La3VAlS7 (P63), neutral Al-on-La antisite, 24-atom cell
functional: DFT-r2SCAN
remark: not the ground state
M_tot per cell: 6 Bohr magnetons
largest local magnetic moment (spin contribution): 2.429 Bohr magnetons

Rb2GeCl4Br2 (I4/mmm), selenium substitutional on chlorine, 1 in 16
functional: r2SCAN+rVV10
M_tot per cell: 1 Bohr magnetons
largest local magnetic moment (spin contribution): 0.513 Bohr magnetons

Cs2PoCl2Br4 (I4/mmm), bismuth substitutional on polonium, 1 in 4
functional: WC
M_tot per cell: 0.998 Bohr magnetons
largest local magnetic moment (spin contribution): 0.151 Bohr magnetons

NiCl2 (nickel chloride) (P63mc), antimony substitutional on nickel, 1 in 18
functional: MS-PBEl
M_tot per cell: 33 Bohr magnetons
largest local magnetic moment (spin contribution): 1.576 Bohr magnetons